Σ11(113) [1-10]-axis symmetric tilt boundary in face-centered cubic rhodium
functional: r2SCAN meta-GGA
d_min(Rh-Rh): 2.53 Å